Calculated properties

Al$_3$CuP$_2$Se$_2$ (#115), substitutional Sn on the P site (Sn$_{\mathrm{P}}$), 1 out of 8 by PET-OMat-S (machine-learned potential) -> ΔE$_{sub}$ 2.7 eV
Se$_4$V$_5$ (#87), substitutional Sb on the vanadium site (Sb$_{\mathrm{V}}$) (12-fold site), 1 out of 15 by BEEF-vdW (remark: doubtful: it includes the strain energy of another functional's geometry) -> ΔE$_{sub}$ 3.3 eV
Al$_3$NiPt$_2$ (#115), substitutional Pd on the Pt site (Pd$_{\mathrm{Pt}}$), 1 out of 8 by DFT-r2SCAN -> ΔE$_{sub}$ 0.9 eV
CGe$_6$Si$_7$ (#146), substitutional B on the Si site (B$_{\mathrm{Si}}$) (site 2 of 3), 1 out of 14 by DFT-HSE06 (remark: doubtful: it includes the strain energy of another functional's geometry) -> ΔE$_{sub}$ 1.5 eV